- Zr2PtS6 [P-3m1], Bi substituting for Pt, 1 in 4: r2SCAN+D3(BJ) substitution energy 1.28 eV
- Nb3Mo3Pt2 [R32]: SevenNet-0 (machine-learned potential) polycrystalline transverse sound velocity 1.872 km s⁻¹, θ_D from the mean sound velocity 247.3 K
- Sr3LaPd4As4 [C2/m]: r2SCAN ΔH_f -1.18 eV atom⁻¹
- α-As2Te3 [C2/m], Zr at the Te position (Zr(Te)) (site 1 of 3), 1 in 18: HSE06 (remark: doubtful: it includes the strain energy of another functional's geometry) substitution energy -0.02 eV
- TaPd3 [P21/m]: HSE06 mean density of states in a window of roughly ±0.4 eV centred on E_F 0.326 states/eV per atom
- Sn4Ge4SeSTe6 [Pm]: revPBE0 (remark: doubtful) calculated E_gap 1.09 eV
- Sc6Te2Se [C2/m], (010) surface, 3.8 Å film: r2SCAN mean nearest-neighbor separation 2.795 angstrom, film thickness (nucleus to nucleus) 3.030 angstrom, separation of the closest pair of atoms 2.681 angstrom
- KNaGeO3 [Pna21], neutral vacant O site (Va(O)) (site 1 of 3), 48-atom cell: HSE06 calculated width of the largest electronic gap close to E_F 4.207 eV, calculated energy separation between the highest filled and lowest empty states 4.207 eV
- Ga2AlBAs4 (11-20) [R3m], 9.6 Å film: BEEF-vdW (remark: doubtful: it includes the strain energy of another functional's geometry) surface energy σ 0.49 J m-2
- Pt2NiSi4 [R-3m], (11-20) surface, 5.7 Å film: HISS calculated E_gap 0.00 eV
- MgZr3Co3Ru [Cm]: r2SCAN mass per unit volume 7.495 g/cc, mean nearest-neighbor separation 2.694 angstrom, average distance d_avg from Ru to the 8 nearest atoms 2.790 angstrom, average distance d_avg from Co to the 8 nearest atoms 2.736 angstrom
- Y2Zr2O7 (010) [C2/m], 9.4 Å film: PBEsol surface energy σ 1.23 J m-2
- CaCu2GeSe4 (100) [I-42m], 9.1 Å film: PBEsol surface energy σ 0.65 J m-2
- Sc6Mn3Al2GaC3 [C2/m]: PET-OMat-S (machine-learned potential) atomic volume 15.3 Å³/atom
- WCo3Ni4 [I4/mmm]: r2SCAN mean density of states in a window of roughly ±0.4 eV centred on E_F 0.793 states/eV per atom, degree of spin polarisation around E_F -42.58 %, max. atomic spin moment m_s 2.079 Bohr magnetons
- CuCd2GaS4 (010) [Cm], 3.9 Å film: r2SCAN IP 5.40 eV
- Ca2CdBi2 [Cmc21], (100) surface, 9.5 Å film: PBEsol conduction band minimum below the vacuum level 3.67 eV
- Ag2SiSe3 (010) [P21/c], 6.9 Å film: HSE06 calculated E_gap 2.36 eV
- VO2, (110) film, about 13 Å thick: PBEsol workfunction 5.41 eV
- MgAg2GeTe4 (100) [I-42m], 12.7 Å film: PBEsol conduction band minimum below the vacuum level 5.04 eV
- BaPdO3 (010) [C2/m], 8.4 Å film: r2SCAN conduction band minimum below the vacuum level 4.02 eV
- Pb3Sn2S3Se2 (110) [I4mm], 5.9 Å film: PET-MAD-S 1.6 (machine-learned potential) surface energy σ 0.10 J m-2
- In2AlN2As [P3m1], neutral H interstitial, 24-atom cell: OFR2 mean density of states in a window of roughly ±0.4 eV centred on E_F 0.096 states/eV per atom
- Li2CaHfF8 [I-4], neutral H interstitial, 24-atom cell: HSE06 calculated width of the largest electronic gap close to E_F 5.182 eV, calculated energy separation between the highest filled and lowest empty states 5.182 eV, net μ_spin per cell 1 Bohr magnetons
- LaBi2Sb2 (100) [Cmcm], 4.5 Å film: r2SCAN (remark: doubtful: it includes the strain energy of another functional's geometry) surface energy σ 0.44 J m-2
- ScGaAl8N10 [C2/m]: GAM direction-averaged hole mass m_h (harmonic mean) 0.540 m₀, GaAl4N5–ScAl4N5 mixing energy (Immm endmembers as reference) -5.237 meV atom⁻¹
- K2HOCl (100) [P21/m], 12.1 Å film: TM IP 4.39 eV
- Tl2GeF6 (110) [Fm-3m], 12.0 Å film: r2SCAN-L (remark: doubtful: it includes the strain energy of another functional's geometry) surface energy σ 0.14 J m-2
- two-layer pseudowollastonite (CaSiO3) [C2/c], Ta substituting for Ca (site 2 of 2), 1 in 6: r2SCAN (remark: doubtful: two programs disagree under PBEsol) max. atomic spin moment m_s 1.433 Bohr magnetons
- Ga4PBiSb2 [P-42m]: HSE06 (remark: doubtful: it includes the strain energy of another functional's geometry) ΔH_f -0.19 eV atom⁻¹
- Sc2InN3 [Pmmn], (001) surface, 9.6 Å film: PET-OMAD-S (machine-learned potential) surface energy σ 1.91 J m-2
- SrAgVTe3 (010) [P21/m], 8.4 Å film: PBEsol (remark: doubtful: the gap is so narrow that the bands may be crossed or inverted) calculated E_gap 0.07 eV